Calculated properties

Crystal, Symmetry, Functional, Volume [Å³/atom]
NaYSe2, P2/m, r2SCAN meta-GGA, 25.3